When WFe4Pt (F-43m, cubic) is calculated with r²SCAN, the ε_2^inter(3 eV) is 20 and the ε_2^inter(5 eV) is 13.
We ran r²SCAN on CaRuB4 (Pbam) and found that its ε_2^inter(0.5 eV) is 11, its ε_2^inter(0.75 eV) is 17, its ε_2^inter(1 eV) is 14, its ε_2^inter(1.25 eV) is 17, its ε_2^inter(1.5 eV) is 22 and its ε_2^inter(2 eV) is 15.